Calculated properties

| crystal | symmetry | case | method | result |
|---|---|---|---|---|
| RbKCa2As2 | P4mm, No. 99 | - | DFT (PBEsol) | lowest optical phonon frequency at Γ (imaginary shown as negative) 46.58 cm^-1; relative permittivity εr (electronic contribution, averaged over directions) 5.970; orientation-averaged phonon thermal conductivity at 300 K 1.091 W/(m·K); phonon thermal conductivity κph in the plane normal to c at 300 K 1.327 W/(m·K); lattice thermal conductivity parallel to c (300 K) 0.618 W/(m·K); average lattice thermal conductivity of the isotopically pure crystal at 300 K 1.101 W/(m·K) |
| Ca3AsF3 | P21/m | - | HSE06 hybrid DFT | lowest optical phonon frequency at Γ (imaginary shown as negative) -108.6 cm^-1 |
| Al2GeO5 | Cmcm | - | MACE-MPA-0 (machine-learned potential) | lowest optical phonon frequency at Γ (imaginary shown as negative) 149.6 cm^-1 |
| Y2NiZnSi2 | Pmm2 | at 2.5 GPa | PET-OMat-S (machine-learned potential) | lowest optical phonon frequency at Γ (imaginary shown as negative) 114.4 cm^-1 |
| MgCN2 | I-42d, No. 122 | - | r2SCAN meta-GGA | lowest optical phonon frequency at Γ (imaginary shown as negative) 83.33 cm^-1 |
| HfTiSe2Te2 | P3m1, No. 156 | -2% biaxial strain in the (0001) plane | r2SCAN+rVV10 | lowest optical phonon frequency at Γ (imaginary shown as negative) 22.13 cm^-1 |
| Ti2AlCu | P4/mmm, No. 123 | on the lattice of Ti2AlAg | N12 | lowest optical phonon frequency at Γ (imaginary shown as negative) 146.5 cm^-1 |
| TiTaNbIr | F-43m, No. 216 | -1% biaxial strain in the (001) plane | DFT (PBEsol) | lowest optical phonon frequency at Γ (imaginary shown as negative) 159.1 cm^-1 |
| Ba3Sr3P3ICl2 | Cm | -3.6% biaxial strain in the (001) plane, other dimensions held | HSE06 hybrid DFT | lowest optical phonon frequency at Γ (imaginary shown as negative) 63.03 cm^-1 |
| Sr2CN2F2 | P-3m1, No. 164 | +1% uniaxial strain along [1-100], other dimensions held | optPBE-vdW | lowest optical phonon frequency at Γ (imaginary shown as negative) 67.21 cm^-1 |
| NiAs-type AlP | - | at 2 GPa | GFN1-xTB (tight binding) | lowest optical phonon frequency at Γ (imaginary shown as negative) 163.1 cm^-1 |
| Bi2Sb2S3Te3 | R-3m, No. 166 | +2.25% shear strain between [1-100] and [0001] | r2SCAN+D3(BJ) | lowest optical phonon frequency at Γ (imaginary shown as negative) 13.57 cm^-1 |
| Nb5Mo | P4/mmm, No. 123 | - | PET-OMat-S (machine-learned potential) | lowest optical phonon frequency at Γ (imaginary shown as negative) 43.94 cm^-1 |
| LiLuNiSn | F-43m, No. 216 | +2% biaxial strain in the (001) plane, other dimensions held | HSE06 hybrid DFT | lowest optical phonon frequency at Γ (imaginary shown as negative) 133.7 cm^-1 |
| MnGaGe | P4/nmm, No. 129 | - | PET-OMat-S (machine-learned potential) | lowest optical phonon frequency at Γ (imaginary shown as negative) 86.35 cm^-1 |
| TiAgF6 | P-1, No. 2 | +1% biaxial strain in the (001) plane | r2SCAN meta-GGA | lowest optical phonon frequency at Γ (imaginary shown as negative) 88.60 cm^-1 |
| ZnYGaSe2STe | P1, No. 1 | on the lattice of ZnInGaSe2STe | HISS | lowest optical phonon frequency at Γ (imaginary shown as negative) 49.60 cm^-1 |
| Mg2Zr2Zn | I4/mmm | - | HSE06 hybrid DFT | lowest optical phonon frequency at Γ (imaginary shown as negative) 80.09 cm^-1 |
| Ti6Nb4CoPd | I4/mmm, No. 139 | +1% biaxial strain in the (110) plane | r2SCAN meta-GGA | lowest optical phonon frequency at Γ (imaginary shown as negative) -58.10 cm^-1 |
| W8Al3C | P422, No. 89 | - | HSE06 hybrid DFT | lowest optical phonon frequency at Γ (imaginary shown as negative) 80.84 cm^-1 |
| Pd2AuZn3 | P4/mmm, No. 123 | - | HSE06 hybrid DFT | lowest optical phonon frequency at Γ (imaginary shown as negative) 59.43 cm^-1 |
| LiO8 | Cm, No. 8 | at 3 GPa | DFT (PBEsol) | lowest optical phonon frequency at Γ (imaginary shown as negative) -34.54 cm^-1 |
| Ta2Nb3 | Fmmm, No. 69 | - | r2SCAN meta-GGA | lowest optical phonon frequency at Γ (imaginary shown as negative) 52.36 cm^-1 |
| Sr2PbO4-type Cd2SnO4 | - | -1.2% biaxial strain in the (100) plane | DFT (PBEsol) | lowest optical phonon frequency at Γ (imaginary shown as negative) 74.08 cm^-1 |